First-principles data

PBEsol ΔSCF on r2SCAN+rVV10 geometries predicts that a surface Hf atom (bonded to 4 O, 2 F and H; 1.1 Å below the adsorbate-free surface's top heavy atom) beside intact adsorbed B2H6 on fluorinated monoclinic HfO2(001), with 7.6 bridging F per nm² (coverage 0.95 per nm²) (remark: its lab check passed, but had no case like this; one of several forms of this termination; the surface is metastable, as it has a lower form; its calibration, in a metal, may not carry over; at best metastable, as a reacted form is lower; less sure for a transition metal in a compound) has a core-level Hf 4f7/2 binding energy (from the vacuum level of the adsorbate-free surface, calibrated to one measured line) of 22.30 eV.